Calculated properties

AlGa2La5 [#140] was studied in DFT-r2SCAN, where its N(EF) equals 1.00 per eV per atom. Within r2SCAN+rVV10, AuSr2As2 [#12] is found to have a N(EF) of 0.046 per eV per atom. Ga2Ir3Mg3B [#189] was studied in DFT-r2SCAN, where its N(EF) equals 0.35 per eV per atom. Within DFT-r2SCAN, Be2Pd3Ti [#123] is found to have a N(EF) of 0.28 per eV per atom.